hybrid DFT (HSE06) gives AgCu₂Sc₃Se₆ (P3̄1m) a theoretical band gap of 1.20 eV. hybrid DFT (HSE06) predicts that Cr at the Re position in ReCs₃O₄ (Imm2) (1 of 4 replaced) has a unit-cell parameter a of 6.566 Å, a cell length b of 9.452 Å, a lattice constant c of 6.529 Å, an average bond length at the dopant site (4 nearest neighbors) of 1.695 Å and a relative change in mean atomic volume of -0.677 %. DFT (r2SCAN) gives HfCu₂S₃ (C2/m) a minimum nearest-neighbour distance of 2.221 Å. SCAN gives the (10-11) surface of LaBiO3 (R-3) (10.2 Å film) a theoretical minimum direct band gap of 3.014 eV.